## amorphous MoO3 (a proxy for native Mo oxide) versus amorphous SiO2 at OH coverages of 4.1 and 4.1 nm⁻² respectively, initial uptake of tricarbonyl(trimethylenemethane)ruthenium after the inhibitor 3-hexyne (100 Pa; a layer with a one-molecule gap in each cell wherever it stays), at 10 Pa precursor
transition-state theory on optB88-vdW//r2SCAN+rVV10 (no better than guessing on published processes) results
remark: r2SCAN+rVV10 missed its lab check on sticking probabilities; first steps on ideal surfaces, not a film's selectivity; one patch of a glass that a learned potential made; the reference surface relaxed to a lower form; the slab has a lower form; this approach missed its lab check on selectivity; uptake on oxidised Mo is rough
decimal log of the ratio of uptake rates on oxidized Mo and on SiO2 at 150 °C: -8.8